Simulation summary

Task: estimate the r2SCAN+rVV10 result for monoclinic Th₄OsSe₃ (space group No. 13).
Answer: ΔH_f -1.46 eV atom⁻¹

Task: estimate the r2SCAN result for hexagonal Pt₃In₂ (space group No. 194).
Answer: ΔH_f -0.58 eV atom⁻¹

Q: What does r2SCAN+rVV10 give for monoclinic Bi₃SbSe₃ (space group No. 11)?
A: The ΔH_f is -0.24 eV atom⁻¹.

Q: What does r2SCAN give for tetragonal Ta₃Si₂ (space group No. 127)?
A: The ΔH_f is -0.61 eV atom⁻¹.